Relaxed structures from a DFT study of these cases:
- the Σ3 (111)[1-10] symmetric tilt grain boundary in fluorite NiSi2; pulled along its normal at 0 K with the lateral lattice held, 30-site bicrystal 3.8 Å across at its narrowest with boundaries 16 Å apart
- a perfect crystal of fluorite NiSi2; pulled normal to (111) at 0 K with the lateral lattice held and no shear, in its smallest cell

They can include metastable forms, forms that only their symmetry keeps from distorting, and reference structures, such as a clean host or a free molecule. Many lattices were held, and may come from another functional. Learned potentials proposed many of the starting structures, and made any amorphous part.

A periodic cell (1 Ni and 2 Si atoms), relaxed in PBEsol with the lattice held, which leaves a compressive stress of 0.0 GPa along z:
3
Lattice="-1.9062 -1.1005 3.1128 1.9062 -1.1005 3.1128 0 2.2011 3.1128" pbc="T T T"
Ni 0 0 0
Si 0 0 2.336
Si 0 0 7.003

A periodic cell (1 Ni and 2 Si atoms), relaxed in PBEsol with the lattice held, which leaves a tensile stress of 7.2 GPa along z:
3
Lattice="-1.9062 -1.1005 3.2062 1.9062 -1.1005 3.2062 0 2.2011 3.2062" pbc="T T T"
Ni 0 0 0
Si 0 0 2.383
Si 0 0 7.236

A periodic cell (1 Ni and 2 Si atoms), relaxed in PBEsol with the lattice held, which leaves a tensile stress of 12.5 GPa along z:
3
Lattice="-1.9062 -1.1005 3.2995 1.9062 -1.1005 3.2995 0 2.2011 3.2995" pbc="T T T"
Ni 0 0 0
Si 0 0 2.427
Si 0 0 7.472

A periodic cell (1 Ni and 2 Si atoms), relaxed in PBEsol with the lattice held, which leaves a tensile stress of 16.5 GPa along z:
3
Lattice="-1.9062 -1.1005 3.3929 1.9062 -1.1005 3.3929 0 2.2011 3.3929" pbc="T T T"
Ni 0 0 0
Si 0 0 2.469
Si 0 0 7.71

A periodic cell (1 Ni and 2 Si atoms), relaxed in PBEsol with the lattice held, which leaves a tensile stress of 19.9 GPa along z:
3
Lattice="-1.9062 -1.1005 3.4863 1.9062 -1.1005 3.4863 0 2.2011 3.4863" pbc="T T T"
Ni 0 0 0
Si 0 0 2.506
Si 0 0 7.953

A periodic cell (1 Ni and 2 Si atoms), relaxed in PBEsol with the lattice held, which leaves a tensile stress of 22.7 GPa along z:
3
Lattice="-1.9062 -1.1005 3.5797 1.9062 -1.1005 3.5797 0 2.2011 3.5797" pbc="T T T"
Ni 0 0 0
Si 0 0 2.536
Si 0 0 8.203

A periodic cell (1 Ni and 2 Si atoms), relaxed in PBEsol with the lattice held, which leaves a tensile stress of 24.9 GPa along z:
3
Lattice="-1.9062 -1.1005 3.6731 1.9062 -1.1005 3.6731 0 2.2011 3.6731" pbc="T T T"
Ni 0 0 0
Si 0 0 2.562
Si 0 0 8.457

A periodic cell (1 Ni and 2 Si atoms), relaxed in PBEsol with the lattice held, which leaves a tensile stress of 26.2 GPa along z:
3
Lattice="-1.9062 -1.1005 3.7665 1.9062 -1.1005 3.7665 0 2.2011 3.7665" pbc="T T T"
Ni 0 0 0
Si 0 0 2.58
Si 0 0 8.72

A periodic cell (1 Ni and 2 Si atoms), relaxed in PBEsol with the lattice held, which leaves a tensile stress of 27.8 GPa along z:
3
Lattice="-1.9062 -1.1005 3.8598 1.9062 -1.1005 3.8598 0 2.2011 3.8598" pbc="T T T"
Ni 0 0 0
Si 0 0 2.609
Si 0 0 8.97

A periodic cell (1 Ni and 2 Si atoms), relaxed in PBEsol with the lattice held, which leaves a tensile stress of 29.1 GPa along z:
3
Lattice="-1.9062 -1.1005 3.9532 1.9062 -1.1005 3.9532 0 2.2011 3.9532" pbc="T T T"
Ni 0 0 0
Si 0 0 2.641
Si 0 0 9.219

A periodic cell (1 Ni and 2 Si atoms), relaxed in PBEsol with the lattice held, which leaves a tensile stress of 30.0 GPa along z:
3
Lattice="-1.9062 -1.1005 4.0466 1.9062 -1.1005 4.0466 0 2.2011 4.0466" pbc="T T T"
Ni 0 0 0
Si 0 0 2.669
Si 0 0 9.471

A periodic cell (1 Ni and 2 Si atoms), relaxed in PBEsol with the lattice held, which leaves a tensile stress of 30.6 GPa along z:
3
Lattice="-1.9062 -1.1005 4.14 1.9062 -1.1005 4.14 0 2.2011 4.14" pbc="T T T"
Ni 0 0 0
Si 0 0 2.702
Si 0 0 9.718

A periodic cell (1 Ni and 2 Si atoms), relaxed in PBEsol with the lattice held, which leaves a tensile stress of 31.0 GPa along z:
3
Lattice="-1.9062 -1.1005 4.2334 1.9062 -1.1005 4.2334 0 2.2011 4.2334" pbc="T T T"
Ni 0 0 0
Si 0 0 2.736
Si 0 0 9.965

A periodic cell (1 Ni and 2 Si atoms), relaxed in PBEsol with the lattice held, which leaves a tensile stress of 31.0 GPa along z:
3
Lattice="-1.9062 -1.1005 4.3268 1.9062 -1.1005 4.3268 0 2.2011 4.3268" pbc="T T T"
Ni 0 0 0
Si 0 0 2.772
Si 0 0 10.209

A periodic cell (1 Ni and 2 Si atoms), relaxed in PBEsol with the lattice held, which leaves a tensile stress of 30.8 GPa along z:
3
Lattice="-1.9062 -1.1005 4.4201 1.9062 -1.1005 4.4201 0 2.2011 4.4201" pbc="T T T"
Ni 0 0 0
Si 0 0 2.813
Si 0 0 10.447

A periodic cell (1 Ni and 2 Si atoms), relaxed in PBEsol with the lattice held, which leaves a tensile stress of 30.3 GPa along z:
3
Lattice="-1.9062 -1.1005 4.5135 1.9062 -1.1005 4.5135 0 2.2011 4.5135" pbc="T T T"
Ni 0 0 0
Si 0 0 2.855
Si 0 0 10.685

A periodic cell (1 Ni and 2 Si atoms), relaxed in PBEsol with the lattice held, which leaves a tensile stress of 29.7 GPa along z:
3
Lattice="-1.9062 -1.1005 4.6069 1.9062 -1.1005 4.6069 0 2.2011 4.6069" pbc="T T T"
Ni 0 0 0
Si 0 0 2.898
Si 0 0 10.923

A periodic cell (1 Ni and 2 Si atoms), relaxed in PBEsol with the lattice held, which leaves a tensile stress of 31.0 GPa along z:
3
Lattice="-1.9062 -1.1005 4.3734 1.9062 -1.1005 4.3734 0 2.2011 4.3734" pbc="T T T"
Ni 0 0 0
Si 0 0 2.794
Si 0 0 10.327

A periodic cell (1 Ni and 2 Si atoms), relaxed in PBEsol with the lattice held, which leaves a tensile stress of 31.0 GPa along z:
3
Lattice="-1.9062 -1.1005 4.3501 1.9062 -1.1005 4.3501 0 2.2011 4.3501" pbc="T T T"
Ni 0 0 0
Si 0 0 2.785
Si 0 0 10.265

A periodic cell (1 Ni and 2 Si atoms), relaxed in RPBE with the lattice held, which leaves a compressive stress of 0.1 GPa along z:
3
Lattice="-1.9359 -1.1177 3.1613 1.9359 -1.1177 3.1613 0 2.2354 3.1613" pbc="T T T"
Ni 0 0 0
Si 0 0 2.372
Si 0 0 7.112

A periodic cell (1 Ni and 2 Si atoms), relaxed in RPBE with the lattice held, which leaves a tensile stress of 6.3 GPa along z:
3
Lattice="-1.9359 -1.1177 3.2561 1.9359 -1.1177 3.2561 0 2.2354 3.2561" pbc="T T T"
Ni 0 0 0
Si 0 0 2.418
Si 0 0 7.35

A periodic cell (1 Ni and 2 Si atoms), relaxed in RPBE with the lattice held, which leaves a tensile stress of 10.8 GPa along z:
3
Lattice="-1.9359 -1.1177 3.351 1.9359 -1.1177 3.351 0 2.2354 3.351" pbc="T T T"
Ni 0 0 0
Si 0 0 2.461
Si 0 0 7.592

A periodic cell (1 Ni and 2 Si atoms), relaxed in RPBE with the lattice held, which leaves a tensile stress of 13.9 GPa along z:
3
Lattice="-1.9359 -1.1177 3.4458 1.9359 -1.1177 3.4458 0 2.2354 3.4458" pbc="T T T"
Ni 0 0 0
Si 0 0 2.495
Si 0 0 7.842

A periodic cell (1 Ni and 2 Si atoms), relaxed in RPBE with the lattice held, which leaves a tensile stress of 16.2 GPa along z:
3
Lattice="-1.9359 -1.1177 3.5406 1.9359 -1.1177 3.5406 0 2.2354 3.5406" pbc="T T T"
Ni 0 0 0
Si 0 0 2.514
Si 0 0 8.108

A periodic cell (1 Ni and 2 Si atoms), relaxed in RPBE with the lattice held, which leaves a tensile stress of 18.0 GPa along z:
3
Lattice="-1.9359 -1.1177 3.6355 1.9359 -1.1177 3.6355 0 2.2354 3.6355" pbc="T T T"
Ni 0 0 0
Si 0 0 2.529
Si 0 0 8.378

A periodic cell (1 Ni and 2 Si atoms), relaxed in RPBE with the lattice held, which leaves a tensile stress of 19.1 GPa along z:
3
Lattice="-1.9359 -1.1177 3.7303 1.9359 -1.1177 3.7303 0 2.2354 3.7303" pbc="T T T"
Ni 0 0 0
Si 0 0 2.539
Si 0 0 8.652

A periodic cell (1 Ni and 2 Si atoms), relaxed in RPBE with the lattice held, which leaves a tensile stress of 20.5 GPa along z:
3
Lattice="-1.9359 -1.1177 3.8252 1.9359 -1.1177 3.8252 0 2.2354 3.8252" pbc="T T T"
Ni 0 0 0
Si 0 0 2.56
Si 0 0 8.915

A periodic cell (1 Ni and 2 Si atoms), relaxed in RPBE with the lattice held, which leaves a tensile stress of 21.7 GPa along z:
3
Lattice="-1.9359 -1.1177 3.92 1.9359 -1.1177 3.92 0 2.2354 3.92" pbc="T T T"
Ni 0 0 0
Si 0 0 2.585
Si 0 0 9.175

A periodic cell (1 Ni and 2 Si atoms), relaxed in RPBE with the lattice held, which leaves a tensile stress of 22.6 GPa along z:
3
Lattice="-1.9359 -1.1177 4.0148 1.9359 -1.1177 4.0148 0 2.2354 4.0148" pbc="T T T"
Ni 0 0 0
Si 0 0 2.609
Si 0 0 9.435

A periodic cell (1 Ni and 2 Si atoms), relaxed in RPBE with the lattice held, which leaves a tensile stress of 23.3 GPa along z:
3
Lattice="-1.9359 -1.1177 4.1097 1.9359 -1.1177 4.1097 0 2.2354 4.1097" pbc="T T T"
Ni 0 0 0
Si 0 0 2.635
Si 0 0 9.694

A periodic cell (1 Ni and 2 Si atoms), relaxed in RPBE with the lattice held, which leaves a tensile stress of 24.0 GPa along z:
3
Lattice="-1.9359 -1.1177 4.2045 1.9359 -1.1177 4.2045 0 2.2354 4.2045" pbc="T T T"
Ni 0 0 0
Si 0 0 2.668
Si 0 0 9.945

A periodic cell (1 Ni and 2 Si atoms), relaxed in RPBE with the lattice held, which leaves a tensile stress of 24.3 GPa along z:
3
Lattice="-1.9359 -1.1177 4.2993 1.9359 -1.1177 4.2993 0 2.2354 4.2993" pbc="T T T"
Ni 0 0 0
Si 0 0 2.702
Si 0 0 10.197
